DFT results

Q: What does HSE06+BSE give for ordered Si0.25Ge0.75O2 in C2/m?
A: The index of refraction n at a wavelength of 589 nm accounting for electron-hole attraction is 1.935.

Q: What does HSE06+BSE give for AlB2N3 in P-4m2 (+1.5% equibiaxial strain in (001))?
A: The index of refraction n at a wavelength of 589 nm accounting for electron-hole attraction is 2.197.

Task: estimate the HSE06+BSE result for ordered Ga0.25Al0.75N in P-43m (20 GPa).
Answer: index of refraction n at a wavelength of 589 nm accounting for electron-hole attraction 2.205

Task: estimate the HSE06+BSE result for thortveitite-type Mg2P2O7.
Answer: index of refraction n at a wavelength of 589 nm accounting for electron-hole attraction 1.714
Experiment gives Mg2P2O7 (monoclinic, P21/c) a refractive index of 1.604 (at 589 nm).

Q: What does HSE06+BSE give for Ga2AlN3 in I-4m2 (uniaxially strained by -0.8% along [110])?
A: The index of refraction n at a wavelength of 589 nm accounting for electron-hole attraction is 2.336.

Task: estimate the HSE06+BSE result for NaMg2AlS4 in I-42m (+1.2% biaxial strain in the (100) plane).
Answer: index of refraction n at a wavelength of 589 nm accounting for electron-hole attraction 2.245

Q: What does G0W0+BSE give for Y2S3 in P-3m1?
A: The index of refraction n at a wavelength of 589 nm accounting for electron-hole attraction is 2.755.
Experimentally, Y2S3 (P21/m) has a refractive index of 2.61 (at 589 nm).

Q: What does HSE06+BSE give for CaTlSeCl in R3m?
A: The index of refraction n at a wavelength of 589 nm accounting for electron-hole attraction is 2.562.

Task: estimate the HSE06+BSE result for Tl2CdZnF6 in P4/mmm (6 GPa).
Answer: index of refraction n at a wavelength of 589 nm accounting for electron-hole attraction 1.960

Task: estimate the HSE06+BSE result for GeSn2SiO8 in Cmm2.
Answer: index of refraction n at a wavelength of 589 nm accounting for electron-hole attraction 1.982

Q: What does HSE06+BSE give for K2LaYO4 in P2/m (+3.38% shear strain between [010] and [001])?
A: The index of refraction n at a wavelength of 589 nm accounting for electron-hole attraction is 1.994.

Task: estimate the HSE06+BSE result for Mg2SSe in I-42d.
Answer: index of refraction n at a wavelength of 589 nm accounting for electron-hole attraction 2.303

Task: estimate the HSE06+BSE result for SrHfO3 in C2/m.
Answer: index of refraction n at a wavelength of 589 nm accounting for electron-hole attraction 1.980

Q: What does HSE06+BSE give for SrAl2S4 in I422?
A: The index of refraction n at a wavelength of 589 nm accounting for electron-hole attraction is 2.351.

Task: estimate the HSE06+BSE result for Al4CO4 in Cmc2_1 (uniaxially strained by +1.5% along [001]).
Answer: index of refraction n at a wavelength of 589 nm accounting for electron-hole attraction 1.910
In the lab, unstrained Al4CO4 (orthorhombic) shows a refractive index of 1.985 (at 589 nm, least principal value).

Task: estimate the HSE06+BSE result for Pb3Cl3I2Br in R3.
Answer: index of refraction n at a wavelength of 589 nm accounting for electron-hole attraction 2.556

Q: What does HSE06+BSE give for Bi2GaO4F in C2/m?
A: The index of refraction n at a wavelength of 589 nm accounting for electron-hole attraction is 2.526.

Q: What does HSE06+BSE give for Pb2F2ClBr in P4mm?
A: The index of refraction n at a wavelength of 589 nm accounting for electron-hole attraction is 2.466.

Q: What does HSE06+BSE give for BaCdOS in P6_3mc?
A: The index of refraction n at a wavelength of 589 nm accounting for electron-hole attraction is 2.501.

Task: estimate the HSE06+BSE result for KIO3 in Pmn2_1.
Answer: index of refraction n at a wavelength of 589 nm accounting for electron-hole attraction 2.084
In experiments on KIO3 (monoclinic), the refractive index is 1.832 (single crystal, at 589 nm, greatest principal value).

Task: estimate the HSE06+BSE result for RbLiBr2 in Immm.
Answer: index of refraction n at a wavelength of 589 nm accounting for electron-hole attraction 1.816

Task: estimate the HSE06+BSE result for RbKBaSrBr6 in R3.
Answer: index of refraction n at a wavelength of 589 nm accounting for electron-hole attraction 1.841

Q: What does HSE06+BSE give for AlB4N5 in I-4 (+3% equibiaxial strain in (001))?
A: The index of refraction n at a wavelength of 589 nm accounting for electron-hole attraction is 2.151.

Q: What does G0W0+BSE give for InGaZnO4 in R3m?
A: The index of refraction n at a wavelength of 589 nm accounting for electron-hole attraction is 2.037.